First-principles data

tetragonal PdPt3Sr2Zn4 (#115) | DFT (r2SCAN) | first-neighbor distance r(Pt–Zn): 2.52 Å | first-neighbor distance r(Pd–Zn): 2.54 Å | first-neighbor distance r(Sr–Zn): 3.29 Å
Ag5Zn4 (I4/mmm) | DFT (r2SCAN) | Zn–Zn nearest-neighbor distance: 2.68 Å | first-neighbor distance r(Ag–Zn): 2.70 Å
triclinic C8H14N4O4 (#2) | r²SCAN+rVV10 | first-neighbor distance r(H–O): 0.98 Å | first-neighbor distance r(H–N): 1.01 Å | first-neighbor distance r(C–H): 1.08 Å | first-neighbor distance r(C–O): 1.23 Å | first-neighbor distance r(C–N): 1.32 Å
tetragonal CoFeSe2 (#115) | r²SCAN+rVV10 | first-neighbor distance r(Co–Se): 2.41 Å | first-neighbor distance r(Fe–Se): 2.41 Å
hexagonal Ba5Br2O9Os2 (#194) | DFT (r2SCAN) | first-neighbor distance r(Os–O): 1.90 Å | first-neighbor distance r(Ba–O): 2.56 Å | first-neighbor distance r(Ba–Br): 3.25 Å
TiNb14Cr (Cmmm) | DFT (r2SCAN) | Nb–Nb nearest-neighbor distance: 2.80 Å | first-neighbor distance r(Nb–Cr): 2.82 Å | first-neighbor distance r(Ti–Nb): 2.83 Å
triclinic C26H24N2NiO2S4 (#2) | r²SCAN+rVV10 | first-neighbor distance r(H–C): 1.08 Å | first-neighbor distance r(N–C): 1.32 Å | C–C nearest-neighbor distance: 1.36 Å | first-neighbor distance r(C–O): 1.36 Å | first-neighbor distance r(C–S): 1.72 Å | first-neighbor distance r(Ni–S): 2.18 Å
orthorhombic Bi2K2NaSc (#72) | r²SCAN+rVV10 | first-neighbor distance r(Sc–Bi): 2.94 Å | first-neighbor distance r(Na–Bi): 3.21 Å | first-neighbor distance r(K–Bi): 3.60 Å